Simulation summary

r2SCAN meta-GGA gives In_Hf near the a-HfO2/a-In3GaZn2O8 interface (a-HfO2 side, 2.1 Å from interface 2, site with 7 O nearest neighbors) (remark: one site in one model; a metastable level in HSE06; the glass itself may hold the carrier; the same calculation in HSE06 missed its lab check) a (0/-1) charge transition level above the VBM of amorphous In3GaZn2O8 of 0.08 eV.